Computed values

Crystal & Space group & Theory & Remark & Result \\
\hline
Ca$_{3}$ScAlSb$_{4}$ & P4$_{1}$ & r²SCAN & without spin-orbit coupling & computed VBM–CBM gap 0.19 eV \\
ScSn$_{3}$Bi$_{5}$ & P4/nmm & r2SCAN+rVV10 & - & crystallographic density D$_{x}$ 8.79 g cm⁻³; E$_{hull}$ (compound itself excluded from the hull) 76 meV per atom; cohesion energy 3.15 eV per atom; electronic density of states at the Fermi level N(E$_{F}$) 0.37 per eV per atom \\
LiHgPb2 & P4mm & r²SCAN & - & crystallographic density D$_{x}$ 10.41 g cm⁻³; E$_{hull}$ (compound itself excluded from the hull) 28 meV per atom; cohesion energy 2.08 eV per atom; electronic density of states at the Fermi level N(E$_{F}$) 0.39 per eV per atom \\
RbLu(NO$_{3}$)$_{4}$ & P-42$_{1}$c & HSE & - & computed direct band gap 5.84 eV; crystallographic density D$_{x}$ 2.82 g cm⁻³; E$_{hull}$ (compound itself excluded from the hull) 3 meV per atom \\
Fe$_{2}$MoO$_{6}$ & R3m & r²SCAN & - & spin-spiral energy gain over the lowest collinear state 8.1 meV per magnetic atom; spin-spiral twist rate q 369 ° per nm; spin-spiral period length 2π/q 10 Å; spin-spiral turn angle between the closest neighbors that turn, measured from collinear alignment 61 deg \\
GdIBr & R3m & r²SCAN & - & crystallographic density D$_{x}$ 5.76 g cm⁻³; E$_{hull}$ (compound itself excluded from the hull) 12 meV per atom; cohesion energy 3.94 eV per atom \\
Fe$_{6}$Si$_{2}$B & P-62m & r2SCAN+DMFT at 600 K with a fixed double counting, paramagnetic & - & DMFT spectral gap in the paramagnetic state 0.0 eV; instantaneous local moment from dynamical mean-field theory 2.05 μB; DMFT local moment m$_{loc}$ on long timescales 1.35 μB \\
YPdPt$_{6}$Al$_{4}$ & P-6m2 & r²SCAN & - & atomic volume 16.1 Å3/atom \\
WGaSi & Pbcm & r²SCAN & - & E$_{form}$ -0.08 eV per atom \\
Li$_{3}$MnN$_{2}$ & Ibam & r²SCAN & - & shear modulus 57 GPa; Young's modulus (Y) 139 GPa \\
Bi$_{2}$Ge$_{2}$S$_{5}$ & P2$_{1}$/m & r2SCAN+rVV10 & - & E$_{form}$ -0.35 eV per atom \\
HgMn$_{2}$Te$_{2}$ & I4/mmm & r2SCAN+rVV10 & - & crystallographic density D$_{x}$ 6.44 g cm⁻³; E$_{hull}$ (compound itself excluded from the hull) 52 meV per atom; cohesion energy 2.94 eV per atom \\